DFT results

formula  space group  theory  result
In₃ZnY₃Ge₂  P6̄2m  DFT (r2SCAN)  plasma frequency 2.69 eV; rms Fermi velocity 4.21 ×10⁵ m/s; resistivity times mean free path 30.8 ×10⁻¹⁶ Ω m²; lowest plasma frequency 2.68 eV; highest plasma frequency 2.69 eV; resistivity times mean free path along best axis 30.6 ×10⁻¹⁶ Ω m²
chalcophanite (ZnMn₃O₇·3H₂O)  -  r2SCAN+U+rVV10 shifted to the HSE06 gap  refractive index at 589 nm (across c) 2.31; refractive index at 589 nm (along c) 2.05
ordered ScHf₁.₅Zr₀.₅N₃  C2/m  DFT (r2SCAN)  permittivity at 633 nm (ε1) -9.5; permittivity at 633 nm (ε2) 1.3
Pt₆Y₂P  R3̄m  DFT (r2SCAN)  permittivity at 633 nm (ε1) -4.2; permittivity at 633 nm (ε2) 24
NbGe  P213  DFT (r2SCAN)  shear modulus 83.3 GPa; Young's modulus 215 GPa; Poisson ratio 0.29; density 8.12 g/cm³; hydrostatic bulk modulus 170 GPa; universal anisotropy index 0.11
Ni12Ga3Al  P4/mmm  DFT (r2SCAN)  mean Bader charge (Ni) -0.29 e; mean Bader charge (Ga) 0.46 e; mean Bader charge (Al) 2.05 e
SrSi  Cmcm  DFT (r2SCAN)  energy of formation -0.53 eV/atom
RbH2I3O9  P1  DFT (r2SCAN)  elastic constant (C11) 43.1 GPa; elastic constant (C12) 16.3 GPa; elastic constant (C13) 13.9 GPa; elastic constant (C22) 38.7 GPa; elastic constant (C23) 16.7 GPa; elastic constant (C33) 38.5 GPa
Co₉FeTa₂  P4/mmm  DFT (r2SCAN)  plasma frequency 3.34 eV; rms Fermi velocity 3.36 ×10⁵ m/s; resistivity times mean free path 16.8 ×10⁻¹⁶ Ω m²; lowest plasma frequency 2.67 eV; highest plasma frequency 3.63 eV; resistivity times mean free path along best axis 13.6 ×10⁻¹⁶ Ω m²
Sr2Pd4AuBi3  P-4m2  r2SCAN+rVV10  unscreened plasma energy of free electrons 4.17 eV; least unscreened plasma energy over polarisations 2.83 eV; lowest plasmon 10.89 eV; plasmonic quality −ε1/ε2 at 633 nm 0.25; sunlight absorbed by an opaque piece 43 %; daylight through a 10 nm film 39 %
ordered SrMg₀.₅Zn₁.₅Si₂  P4̄m2  DFT (r2SCAN)  colour CIELAB (L*) 73; colour CIELAB (a*) 1; colour CIELAB (b*) -8; colour CIELAB (C*) 8
NiMn₅O₁₀B₂  Pmc2₁  r2SCAN+U  nearest neighbours (B–O) 1.37 Å; nearest neighbours (Mn–O) 1.94 Å; nearest neighbours (Ni–O) 1.99 Å